amorphous InGaZnO4 quenched at 3 K/ps, O atom (neighbours In at 2.06 Å (which has 6 O), In at 2.07 Å (5 O), In at 2.09 Å (5 O)), undefected host, quenched structure no. 2, broadening width 1 eV, energies corrected to reproduce the experimental peak in ZnO by LAK with a full core hole on r2SCAN geometries (remark: not checked against measurements; a learned potential made the glass) -> O K-edge XAS peak cross-section (1st of 5 peaks) 0.69 Mb, peak absorption cross section at the oxygen K edge (2nd peak out of 5) 0.84 Mb, O K-edge XANES peak cross-section (peak 3 of 5) 0.88 Mb, peak absorption cross section σ_peak at the oxygen K edge (4th peak out of 5) 0.45 Mb, peak absorption cross section σ_peak at the oxygen K edge (5th peak out of 5) 0.37 Mb